formula	space group	functional	average electron effective mass [mₑ]
GaAl6As5Sb2	R3m, no. 160	r2SCAN	0.11
Cu2SbAsS8	C2, no. 5	HSE06+D3(BJ)	0.68
TaIrSi	F-43m, no. 216	AM05	0.25
HgZn4S5	I-4m2, no. 119	AM05	0.15